Simulation summary

crystal & case & functional & remark & out-of-plane IR intensity per cell [km/mol] \\
\hline
amorphous SiO2 surface carrying 4.1 × 10¹⁴ OH/cm² & band of the symmetric C-H stretch of CH3 bonded to N (one mode per cell) at the reacting site after the step O-H* + (O)2Hf(NEtMe)2* → (O)3Hf(NEtMe)* + HNEtMe (earlier: Hf(NEtMe)4 binds at O-H and loses NEtMe as HNEtMe, then the grafted group loses NEtMe as HNEtMe to another O-H), A_cell = 1.5 nm² & rev-vdW-DF2 & not checked against measurements; one small patch, and a learned potential made the glass; the product may have lower forms & 49 \\